First-principles data

Task: estimate the LAK on r2SCAN geometries result for an O atom (bonded to 3 Ga; 3.87 Å from the defect) at interstitial H (charge +1; as a hydroxyl; nearest metals Ga at 2.4 Å, Zn at 2.5 Å, Zn at 2.5 Å, Ga at 2.7 Å and Ga at 2.8 Å) in Ga-Zn-O in the amorphous phase (Ga:Zn at. ratio 2:1) (remark: such values missed their lab check; a learned potential made the glass).
Answer: ¹⁷O quadrupolar coupling constant C_Q 4.02 MHz